Simulation summary

| crystal | system | theory | remark | infrared intensity (per cell, field normal to the surface) [km/mol] |
|---|---|---|---|---|
| α-cristobalite SiO2(101) surface with 4.9 single silanol groups per nm² | band of the Si-O stretch of OH bonded to Mo and Si (mixed with the bend of OH bonded to Si; motion of the slab's own bonds; 2 modes per cell) at the reacting site after the step Mo(CO)6 → Mo(CO)5* + CO, slab model with a cell area of 1.6 nm² | DFT (PBEsol) | not checked against measurements; the product may have lower forms | 130 |